With HSE06 ΔSCF on r2SCAN+rVV10 geometries, we obtain for an O atom (in C2H4O2; bonded to C, and to Si of the surface; accepting an H bond from O) of reacted acetic acid (turned into C3H7O2 (with CH3 from the slab, on Si)) on silylated SiO2 (α-cristobalite, (101) face) with 2.4 –OSi(CH₃)₃ and 2.4 residual OH per nm² (coverage 0.61 per nm²) (remark: its lab check passed, but had no case like this; one of several forms of this termination; other products may be lower) a core-level O 1s binding energy (from the vacuum level of the adsorbate-free surface, calibrated to one measured line) of 536.85 eV and a core-level O 1s binding-energy shift (relative to the substrate's own line) of -0.38 eV.